DFT results

A surface In atom (bonded to 5 O, and to S of the adsorbate; 1.2 Å below the adsorbate-free surface's top heavy atom) beside intact adsorbed EtSH on clean bixbyite In$_2$O$_3$(111) surface (at a coverage of 0.56/nm²) was studied in r2SCAN ΔSCF on r2SCAN+rVV10 geometries (remark: its lab check passed, but had no case like this; its calibration, in a metal, may not carry over; at best metastable, as a reacted form is lower), where its binding energy E$_b$ of the indium 3d5/2 level with respect to the vacuum level of the surface without adsorbates (calibrated to one measured line) equals 449.60 eV.